DFT results

GeNiPd [P3m1, #156] | PET-OMat-S (machine-learned potential) | cell volume per atom 14.1 Å³/atom